Calculated properties

## gas-phase reaction Zr(nBu)(NMe2)3 → Zr(NMe2)3 + nBu
PBE0-D3(BJ) results
Zr-C bond length to the leaving ligand in the reactant: 2.271 Å
total WMBO to the leaving ligand: 0.77
relaxed stretching force constant of the bond being broken: 157 N/m
Bader fragment charge of the leaving ligand before dissociation: -0.58 e
D<sub>e</sub> to unrelaxed fragments: 338 kJ mol⁻¹

## gas-phase reaction Zr(NMe2)3(dmp) → Zr(NMe2)3 + dmp, dmp: 3-dimethylaminopropyl
PBE0-D3(BJ) results
Zr-C bond length to the leaving ligand in the reactant: 2.285 Å
Zr-N bond length to the leaving ligand in the reactant: 2.583 Å
total WMBO to the leaving ligand: 0.99
Bader fragment charge of the leaving ligand before dissociation: -0.55 e
D<sub>e</sub> to unrelaxed fragments: 423 kJ mol⁻¹